Computed values

| Formula | Space group | System | Method | Remark | Result |
|---|---|---|---|---|---|
| barium tantalum oxide BaTaO3 | #221 | - | PET-MAD-S 1.6 (machine-learned potential) | - | bulk elastic modulus 177 GPa |
| vanadium cobalt germanide V5CoGe2 | #115 | - | MACE-MPA-0 (machine-learned potential) | - | cell volume per atom 12.8 Å3/atom |
| GeSbTe3 | #11 | +1.5% shear strain between [010] and [100] | r²SCAN | doubtful | density of states N(E) averaged over approximately EF ± 0.2 eV 0.531 states/eV per atom |
| ordered Ga0.8Al0.2P | #119 | at 3 GPa | HSE06 | - | threshold energy for strong absorption (10 per micrometer) 3.682 eV; R at 589 nm 26.32 %; n at 589 nm 3.107; absorption index k at 589 nm 0.000; absorption index k at 193 nm 3.038 |
| Mo3Al2C | P4132 | +1.6% uniaxial strain along [111] | PET-MAD-S 1.6 (machine-learned potential) | - | strain energy per atom 3.391 meV atom⁻¹; uniaxial stress σ (positive in tension) 5.102 GPa |
| MnPdNi5 intermetallic | #44 | - | PBEsol | - | cell volume per atom 11.4 Å3/atom |
| rubidium zinc bromide RbZn2Br5 | #5 | - | PBEsol | - | cell volume per atom 31.9 Å3/atom |
| vanadium platinum germanide VPtGe | #11 | - | HISS+SOC | - | density of states N(E) averaged over approximately EF ± 0.2 eV 0.296 states/eV per atom |